Computed values

hexagonal YVN₂ (P6₃/mmc) by optB88-vdW -> lowest zone-center optical phonon frequency (negative if imaginary) 100.1 cm⁻¹
orthorhombic Ta₂NbWRu₂ (Cmmm), uniaxial strain ε = -3% along [001] by HSE -> lowest zone-center optical phonon frequency (negative if imaginary) 102.9 cm⁻¹